Within r2SCAN meta-GGA, Y4Pt3Zn [Pmm2, #25] is found to have a free-carrier plasma energy without interband screening of 3.58 eV, an unscreened plasma energy (minimum over polarisation directions) of 2.34 eV, a ħω of the lowest plasmon of 12.31 eV, a plasmonic quality factor −ε_1/ε_2 at 633 nm of 0.48, a solar absorptance of an opaque sample of 40 % and a light transmittance τ_v of a 10 nm layer of 39 %.

Within r²SCAN+rVV10, Cs2SnIBrCl2 [I4mm, #107] is found to have a ΔE_f of -1.66 eV atom⁻¹.